Q: What does r²SCAN give for an O atom (bonded to 1 In, 1 Ga and 1 Zn; 3.09 Å from the defect) at interstitial H (charge -1; as a hydroxyl; nearest metals Zn at 2.4 Å, In at 2.7 Å, Ga at 3.0 Å, Zn at 3.4 Å and Zn at 4.0 Å) in low-density non-crystalline InGaZnO4 (mass density 4.75 g/cm³) (remark: such values missed their lab check; a learned potential made the glass; metals trap two of the electrons, and in HSE06 such forms are almost never as stable as charge +1; includes a lasting rearrangement of the glass; the sign means little, as η is near 1)?
A: The ¹⁷O QCC (C_Q) is 5.53 MHz and the asymmetry parameter η of the electric field gradient tensor is 0.90.